Computed values

Within DFT (r2SCAN), Mg substituting for Sc (site 1 of 3) in Sc6GaN7 in I4/mmm (3.33% Mg) is found to have a lattice parameter along the a axis of 3.164 Å, a c lattice constant of 31.12 Å, an average distance from the impurity site to the 6 nearest atoms of 2.244 Å and a change in average atomic volume of -0.180 %.

A Ti-for-La substitution in orthorhombic lanthanum gallium oxide (substituted fraction x = 1/8) was studied in DFT (r2SCAN), where its lattice parameter along the a axis equals 5.487 Å, its unit-cell edge length b equals 7.750 Å, its c lattice constant equals 5.487 Å, its average distance from the impurity site to the 8 nearest atoms equals 2.392 Å and its change in average atomic volume equals -1.330 %.

monoclinic ordered Cs1.5Rb0.5AgP in Pm was studied in DFT (r2SCAN), where its lattice parameter along the a axis equals 6.644 Å, its unit-cell edge length b equals 6.300 Å and its c lattice constant equals 6.846 Å.

A Sn-for-Ti substitution in tetragonal Ti2Ba3O6 in I4/mmm (substituted fraction x = 1/6) was studied in DFT (r2SCAN), where its lattice parameter along the a axis equals 4.057 Å, its c lattice constant equals 21.46 Å, its average distance from the impurity site to the 5 nearest atoms equals 2.201 Å and its change in average atomic volume equals 2.203 %.

Within DFT (r2SCAN), tetragonal AuZr4Ge in P4/mcc is found to have a lattice parameter along the a axis of 6.704 Å and a c lattice constant of 5.514 Å.

A Hf-for-Y substitution in tetragonal In6YCa in P4/mmm (substituted fraction x = 1/4) was studied in DFT (r2SCAN), where its lattice parameter along the a axis equals 4.629 Å, its c lattice constant equals 9.234 Å, its average distance from the impurity site to the 12 nearest atoms equals 3.213 Å and its change in average atomic volume equals -1.417 %.

tetragonal AlIr2Mo in P4/mmm was studied in DFT (r2SCAN), where its lattice parameter along the a axis equals 2.836 Å, its c lattice constant equals 7.005 Å, its density ρ equals 14.95 g/cm3, its nearest-neighbor distance averaged over all atoms equals 2.622 Å and its shortest nearest-neighbor distance equals 2.580 Å.

Within DFT (r2SCAN), a Cd-for-Sb substitution (4-fold site) in orthorhombic ordered BaCu2As0.5Sb1.5 in C222 (substituted fraction x = 1/9) is found to have a lattice parameter along the a axis of 6.537 Å, a unit-cell edge length b of 6.542 Å, a c lattice constant of 10.63 Å, an average distance from the impurity site to the 4 nearest atoms of 2.687 Å and a change in average atomic volume of -0.162 %.

Within DFT (PBEsol), an Ir-for-Pd substitution in orthorhombic PdSe2 (palladium diselenide) in Pbca (substituted fraction x = 1/8) is found to have a lattice parameter along the a axis of 6.133 Å, a unit-cell edge length b of 6.133 Å, a c lattice constant of 6.133 Å, an average distance from the impurity site to the 6 nearest atoms of 2.492 Å and a change in average atomic volume of -0.346 %.

A W-for-Ca substitution in rhombohedral Al9Y2Ca in R-3m (substituted fraction x = 1/4) was studied in DFT (r2SCAN), where its lattice parameter along the a axis equals 5.526 Å, its c lattice constant equals 26.76 Å and its change in average atomic volume equals -0.753 %.

Within DFT (PBEsol), a Mn-for-Mo substitution (site 1 of 2) in rhombohedral GaMo2C in R3m (25% Mn-doped) is found to have a lattice parameter along the a axis of 2.974 Å, a c lattice constant of 19.40 Å, an average distance from the impurity site to the 3 nearest atoms of 1.949 Å and a change in average atomic volume of -4.226 %.

Within DFT (r2SCAN), an As-for-Si substitution in tetragonal NiIr3Si2 in P-4m2 (substituted fraction x = 1/8) is found to have a lattice parameter along the a axis of 3.928 Å, a c lattice constant of 5.561 Å, an average distance from the impurity site to the 8 nearest atoms of 2.435 Å and a change in average atomic volume of 0.888 %.

A Zn-for-Si substitution (site 4 of 5) in trigonal SiC (carborundum) in P3m1 (substituted fraction x = 1/20) was studied in DFT (r2SCAN), where its lattice parameter along the a axis equals 3.082 Å, its c lattice constant equals 12.70 Å, its average distance from the impurity site to the 4 nearest atoms equals 2.044 Å and its change in average atomic volume equals 1.089 %.

Within DFT (r2SCAN), Re substituting for Pb in PbO2 in Pnma (1 in 8) is found to have a lattice parameter along the a axis of 8.312 Å, a unit-cell edge length b of 3.591 Å, a c lattice constant of 5.715 Å, an average distance from the impurity site to the 7 nearest atoms of 2.084 Å and a change in average atomic volume of 6.016 %.

An Au-for-Ag substitution (site 1 of 5) in tetragonal Sn3AlAg12 in P4/mmm (4.17% Au-doped) was studied in DFT (r2SCAN) (remark: doubtful: differences from other cells or methods may come from unequal k-meshes, smearings or other settings), where its lattice parameter along the a axis equals 4.182 Å and its c lattice constant equals 16.72 Å.

Within DFT (PBEsol), an Ir-for-Co substitution (13-fold site) in tetragonal Pd2Co5Fe7 in P4/mmm (10% Ir-doped) is found to have a lattice parameter along the a axis of 2.738 Å, a c lattice constant of 22.08 Å, an average distance from the impurity site to the 13 nearest atoms of 2.627 Å and a change in average atomic volume of 1.506 %.

Within DFT (r2SCAN), a Ge-for-As substitution (site 1 of 2) in monoclinic ordered GaP0.25As0.5Sb0.25 in Pm (substituted fraction x = 1/8) is found to have a lattice parameter along the a axis of 6.996 Å, a unit-cell edge length b of 4.030 Å, a c lattice constant of 7.071 Å, an average distance from the impurity site to the 4 nearest atoms of 2.425 Å and a change in average atomic volume of -0.092 %.

Within DFT (r2SCAN), I substituting for Te in Sc5Si2Te in Fmmm (1 in 4) is found to have a lattice parameter along the a axis of 10.12 Å, a unit-cell edge length b of 10.13 Å, a c lattice constant of 12.96 Å, an average distance from the impurity site to the 10 nearest atoms of 3.104 Å and a change in average atomic volume of 0.136 %.

hexagonal Pb3La5Se in P63/mcm was studied in DFT (r2SCAN), where its lattice parameter along the a axis equals 9.718 Å and its c lattice constant equals 7.231 Å.

Within DFT (r2SCAN), monoclinic GaIn2P3 in C2/m is found to have a lattice parameter along the a axis of 6.602 Å, a unit-cell edge length b of 11.45 Å, a c lattice constant of 3.774 Å, a density ρ of 5.581 g/cm3, a nearest-neighbor distance averaged over all atoms of 2.645 Å and an average distance from P to its 6 nearest neighbors of 2.691 Å.

As substituting for S in HgTl4S2 in P-1 (1 in 10) was studied in DFT (r2SCAN), where its lattice parameter along the a axis equals 4.088 Å, its unit-cell edge length b equals 7.228 Å, its c lattice constant equals 8.623 Å and its change in average atomic volume equals -1.249 %.

O substituting for N in V3AsN in Cmcm (1 in 6) was studied in DFT (r2SCAN), where its lattice parameter along the a axis equals 3.163 Å, its unit-cell edge length b equals 9.940 Å, its c lattice constant equals 7.530 Å, its average distance from the impurity site to the 6 nearest atoms equals 2.045 Å and its change in average atomic volume equals 0.035 %.

Within DFT (r2SCAN), Sn substituting for As in SrCuAs in P63/mmc (4.17% Sn) is found to have a lattice parameter along the a axis of 4.253 Å, a c lattice constant of 8.617 Å, an average distance from the impurity site to the 3 nearest atoms of 2.557 Å and a change in average atomic volume of 0.860 %.

Within DFT (PBEsol), tetragonal Rh2FeHf3 in P4/mmm is found to have a lattice parameter along the a axis of 3.193 Å and a c lattice constant of 9.578 Å.

Within DFT (r2SCAN), an Au-for-W substitution in monoclinic WAs2 (tungsten diarsenide) in C2/m (substituted fraction x = 1/12) is found to have a lattice parameter along the a axis of 9.131 Å, a unit-cell edge length b of 3.439 Å, a c lattice constant of 7.647 Å, an average distance from the impurity site to the 11 nearest atoms of 2.954 Å and a change in average atomic volume of 2.070 %.

Within DFT (r2SCAN), a Re-for-Al substitution in 2H-silver aluminum oxide (substituted fraction x = 1/8) is found to have a lattice parameter along the a axis of 2.908 Å, a c lattice constant of 12.52 Å, an average distance from the impurity site to the 6 nearest atoms of 2.015 Å and a change in average atomic volume of 4.066 %.

Within DFT (r2SCAN), a Nb-for-Zr substitution (next to 4 Hf, 4 Zn and 4 Zr) in tetragonal Zn3Zr4Hf in P4/mmm (substituted fraction x = 1/16) is found to have a lattice parameter along the a axis of 3.272 Å, a c lattice constant of 14.49 Å, an average distance from the impurity site to the 12 nearest atoms of 3.047 Å and a change in average atomic volume of -0.925 %.

Within DFT (r2SCAN), tetragonal Co5Ta4Sb5 in I-4 is found to have a lattice parameter along the a axis of 9.262 Å and a c lattice constant of 5.912 Å.

Within hybrid DFT (HSE06), trigonal Cu2SrSe2 in P-3m1 is found to have a lattice parameter along the a axis of 4.198 Å, a c lattice constant of 7.026 Å, a density ρ of 5.771 g/cm3, a nearest-neighbor distance averaged over all atoms of 2.629 Å and a shortest nearest-neighbor distance of 2.519 Å.

Within hybrid DFT (HSE06), Cr substituting for Ti in geikielite (MgTiO3) in R-3 (1 in 8) is found to have a lattice parameter along the a axis of 5.030 Å, a c lattice constant of 13.85 Å, an average distance from the impurity site to the 6 nearest atoms of 1.927 Å and a change in average atomic volume of -0.650 %.

Within DFT (PBEsol), hexagonal GeSi5 in P63mc is found to have a lattice parameter along the a axis of 3.857 Å and a c lattice constant of 19.13 Å.

Within DFT (r2SCAN), tetragonal IrTi2Si2 in P4/mbm is found to have a lattice parameter along the a axis of 6.103 Å and a c lattice constant of 3.913 Å.